{"formula": "monoclinic aluminium niobate", "sg": "C2/m", "xc": "r²SCAN+rVV10, averaged at 300 K", "average hole effective mass [m0]": 3.97}
{"formula": "LaRuGa3", "sg": "I4mm", "xc": "r²SCAN+rVV10", "E_f [eV/atom]": -0.54}
{"formula": "Sr2NbMoO6", "sg": "C2/m", "xc": "r²SCAN+rVV10", "highest magnetic moment on any atom [μ_B]": 1.35, "μ_0M [T]": 0.00, "energy change from FM to the most stable non-FM ordering [meV per magnetic atom]": -167}
{"formula": "LiPdSb", "sg": "P63/mmc", "case": "(11-24) surface", "xc": "PBEsol", "vacuum work function [eV]": 4.17}